DFT results

Formula, Symmetry, System, Theory, Remark, Result
trigonal SrMn2P2, P-3m1, "(11-20) slab, 7.5 Å thin film", r2SCAN meta-GGA, -, electronic density of states near the Fermi level (within about 0.2 eV) 0.576 states/eV per atom; degree of spin polarisation around EF 7.39 %; largest on-site spin moment 3.343 Bohr magnetons
orthorhombic Ta2AsP, Imm2, "(010) slab, 10.2 Å thin film", RPBE, -, electronic density of states near the Fermi level (within about 0.2 eV) 0.512 states/eV per atom
CoAuSi2, Pmn21, "(100) surface, 7.0 Å film", DFT (PBE), -, electronic density of states near the Fermi level (within about 0.2 eV) 0.570 states/eV per atom
tetragonal Sr2CuO4, I4/mmm, -, r2SCAN meta-GGA, doubtful, electronic density of states near the Fermi level (within about 0.2 eV) 0.239 states/eV per atom
hexagonal W2MoN3, P-62m, "(10-10) slab, 4.3 Å thin film", r2SCAN meta-GGA, doubtful, electronic density of states near the Fermi level (within about 0.2 eV) 0.692 states/eV per atom
monoclinic ZrTiSi2, P21/m, "(010) slab, 5.5 Å thin film", DFT (PBEsol), -, electronic density of states near the Fermi level (within about 0.2 eV) 0.547 states/eV per atom
RuIr, -, "(110)-oriented slab, thickness ≈ 8 Å, indexed as {100} in the underlying cubic cell, Ge substituted for the outermost Ir", DFT (PBE), -, electronic density of states near the Fermi level (within about 0.2 eV) 1.252 states/eV per atom
orthorhombic La3Sc, Imm2, "(100) slab, 3.6 Å thin film", optB88-vdW, -, electronic density of states near the Fermi level (within about 0.2 eV) 2.725 states/eV per atom
tetragonal Ti2ZrCN2, I4mm, "(110) slab, 6.5 Å thin film", DFT-LDA, doubtful, electronic density of states near the Fermi level (within about 0.2 eV) 0.300 states/eV per atom
NiAl2, Immm, "(001) surface, 16.0 Å film", r2SCAN meta-GGA, -, electronic density of states near the Fermi level (within about 0.2 eV) 0.438 states/eV per atom
rock-salt scandium nitride, Fm-3m, "(001) slab, 13.4 Å thin film", PW91, -, electronic density of states near the Fermi level (within about 0.2 eV) 0.015 states/eV per atom
BiVN2F2, Cmmm, "(010) surface, 15.1 Å film", DFT-LDA, -, electronic density of states near the Fermi level (within about 0.2 eV) 0.602 states/eV per atom; degree of spin polarisation around EF 52.29 %; largest on-site spin moment 0.844 Bohr magnetons